{"compound": "Al3Co4Si4", "space_group": "I-43m", "system": "on the lattice of Mg3Co4Si4", "method": "HSE06", "average DOS within approximately ±0.4 eV of the Fermi level [states/eV per atom]": 0.235}
{"compound": "ordered WS1.5Se0.5", "space_group": "Imm2, No. 44", "system": "on the lattice of Sn2S3Se", "method": "PBEsol", "average DOS within approximately ±0.4 eV of the Fermi level [states/eV per atom]": 0.583}